Simulation summary

## amorphous InGaZnO4 with a low mass density of 5.24 g cm⁻³, H atom (neighbours Ga at 1.63 Å (which has 3 O), Zn at 1.75 Å (3 O); nearest O at 2.68 and 2.74 Å) at interstitial H (charge -1; as H on metal; nearest metals Ga at 1.6 Å, Zn at 1.7 Å, In at 3.3 Å, Ga at 3.4 Å and In at 3.4 Å)
r²SCAN results
remark: such values missed their lab check, which had only other elements; a learned potential made the glass; usually not the lowest form at this charge
C_Q (e²qQ/h) of ²H: 0.053 MHz
EFG tensor asymmetry: 0.75